DFT results

When Y$_{4}$ZrSb$_{5}$ (I4/m) is calculated with r2SCAN+rVV10, the formation energy is -1.26 eV/atom.
We ran DFT (r2SCAN) on Au$_{3}$SnBi (P2$_{1}$/c) and found that its formation energy is 0.00 eV/atom.